Computed values

r2SCAN gives Zr2In9 in P-3m1 an average Bader charge of Zr of 1.16 e and an average Bader charge of In of -0.26 e. r2SCAN predicts that Li3CeBi2S6 in C2/m has an average Bader charge of Li of 0.91 e, an average Bader charge of Ce of 1.87 e, an average Bader charge of Bi of 1.36 e and an average Bader charge of S of -1.22 e.